Simulation summary

one Ne atom on free-standing pristine hexagonal bilayer SiO2, in its well within the opening by r2SCAN+rVV10 => widening of the opening (mean in-plane move of the nearest O atoms away from the guest) 0.01 Å, widening of the opening (mean in-plane move of the nearest Si atoms away from the guest) 0.00 Å
one He atom on pristine 2D SiO2 (freestanding hexagonal bilayer), in its well inside the pore of the sheet by r2SCAN+rVV10 => widening of the opening (mean in-plane move of the nearest O atoms away from the guest) 0.01 Å, widening of the opening (mean in-plane move of the nearest Si atoms away from the guest) 0.00 Å